First-principles data

1. non-crystalline SiO2 carrying 4.1 Si-CH3 terminations per nm² of surface, reacted atomic Cl (bonded to the surface, from which CH3 came loose), adsorption density 0.69 nm⁻²: r2SCAN on r2SCAN+rVV10 geometries (remark: one small patch, and a learned potential made the glass; other products may be lower) ΔE_vac relative to the adsorbate-free surface 0.19 eV
2. clean m-HfO2(-111), reacted F2 (split into 2 × F (on Hf)), adsorption density 0.76 nm⁻²: r2SCAN on r2SCAN+rVV10 geometries (remark: other products may be lower) ΔE_vac relative to the adsorbate-free surface 0.26 eV
3. H-terminated Si(100)-(2×1) (one H per dimer atom), reacted Sn(NMe2)4 (split into C6H18N3Sn (on Si) and C2H6N (on Si)), adsorption density 0.85 nm⁻²: r2SCAN on r2SCAN+rVV10 geometries (remark: other products may be lower) ΔE_vac relative to the adsorbate-free surface -0.28 eV
4. hydroxyl-covered (0001) face of alpha-Al2O3 bearing 15.3 bridged OH groups per square nanometre, intact adsorbed Zr(NEtMe)4, adsorption density 0.73 nm⁻²: r2SCAN on r2SCAN+rVV10 geometries ΔE_vac relative to the adsorbate-free surface 0.22 eV